Calculated properties

crystal; symmetry; system; functional; remark; result
Ge2Si; I4/mmm; -; PBE+SOC; doubtful: it includes the strain energy of another functional's geometry; ΔE relative to P3m1 406.5 meV atom⁻¹
ordered Si0.5Ge0.25Sn0.25; R3m; under uniaxial strain of -1.5% in the [11-20] direction; GGA-PBE; -; mean ε_trans 0.334 %